Calculated properties

| Crystal | Case | Theory | Remark | log10(s_r) at 300 °C, with s_r the reactive sticking coefficient without blocking by the layer |
|---|---|---|---|---|
| reaction Mo(PhEt)2* → Mo(PhEt)* + PhEt* on Mo(110) precovered with 4.6 O per nm² | 1.75 nm² cell, PhEt: ethylbenzene | harmonic transition-state theory on optB88-vdW//rev-vdW-DF2 | the same calculation in rev-vdW-DF2 missed its lab check on clean surfaces' barriers; the path may rise further; any barrier to entering the layer is left out; only an estimate, as no saddle converged; may be too fast, as any rise to the separated fragments isn't counted | 0.0 |
| reaction Rh(EtCp)(cod)* → Rh(EtCp)* + cod* on Rh(111) precovered with 5.7 CO per nm² | 1.57 nm² cell, cod: 1,5-cyclooctadiene | harmonic transition-state theory on rev-vdW-DF2 | this method missed its lab check on clean surfaces' barriers; the barrier may be too high, as the path starts above the reactants' lowest state; any barrier to entering the layer is left out; DFT didn't follow the whole path; may be too fast, as any rise to the separated fragments isn't counted | -0.2 |
| dissociation of adsorbed HI into adsorbed H and I on Ir(111) with 13.6 preadsorbed F atoms per nm² | lateral cell area: 1.03 nm² | harmonic transition-state theory on r²SCAN+rVV10//rev-vdW-DF2 | the same calculation in rev-vdW-DF2 missed its lab check on clean surfaces' barriers; any barrier to entering the layer is left out | 0.0 |
| reaction Ru(chd)(CO)3* → Ru(CO)3* + chd* on Ru(0001) precovered with 7.5 CO per nm² | 1.59 nm² cell, chd: 1,3-cyclohexadiene | harmonic transition-state theory on RPBE//rev-vdW-DF2 | the barrier may be too high, as the path starts above the reactants' lowest state; the path may rise further; only an estimate, as no saddle converged; may be too fast, as any rise to the separated fragments isn't counted | -39.1 |